Simulation summary

| Compound | Space group | Case | Theory | Result |
|---|---|---|---|---|
| monoclinic ordered CuBSe0.5S1.5 | C2 | - | DFT-r2SCAN | highest piezoelectric coupling k² for thickness-longitudinal vibration 0.1 %; highest longitudinal piezoelectric charge constant 0.8 pC/N; e_33,max 0.13 C/m2; highest e31,f of a substrate-clamped film 0.22 C/m2; largest g_33 over all crystal orientations 9.1 mV m/N; (e31,f²/ε)_max 0.6 GPa |
| Ta5Au | P4/mmm | - | DFT-r2SCAN | formation energy -0.03 eV atom⁻¹ |
| Hf3TiB4N2 | P-6m2 | - | DFT-PBEsol | formation energy -1.38 eV atom⁻¹ |
| Rb4Cu2HgO4 | C2/m | - | r2SCAN+U | energy relative to competing phases 41 meV per atom |
| orthorhombic Na2PbNiO4 | I212121 | temperature: 300 | Boltzmann equation in r2SCAN+U | mean relative phonon linewidth at room temperature (r2SCAN+U) 2.3 % |
| cubic LiHfPtGa | F-43m | start: r²SCAN | GW (G0W0@r2SCAN) | calculated electronic band gap 1.69 eV |
| NaLaPt2O6 | P21/m | - | HSE06 with independent particles, at long wavelengths | Δn(ω→0) (IPA on HSE06 bands) 0.171; static refractive index (HSE06, independent-particle approximation) 2.37 |
| tetragonal LaTa2O6 | P4/mmm | - | r2SCAN, for the best-conducting or the mean polarisation | lowest plasmon excitation energy (polarization-averaged or polarized along the best-conducting direction) 1.85 eV |
| tetragonal K10Mg4Ge4S17 | P-4b2 | - | DFT-HSE06 | calculated electronic band gap 3.08 eV |
| Sc2HfIr4Al | R-3m | - | DFT-PBEsol | total magnetic moment per atom 0.00 μB/atom |
| SiO(O2) | C2/c | - | HSE06, on the structure from r2SCAN, of the electrons alone, at long wavelengths | Δn (HSE06) 0.122; refractive index n (HSE06) 1.436 |
| monoclinic AsTe2 | C2 | - | DFT-HSE06 | calculated lowest direct bandgap 0.53 eV |